| formula | space group | method | remark | E_mix (ref. SiSn and SiGe, both F-43m) [meV per atom] |
|---|---|---|---|---|
| tetragonal ordered Si0.5Sn0.25Ge0.25 | P-4m2 | DFT (LDA) | doubtful: it includes the strain energy of another functional's geometry | 34.71 |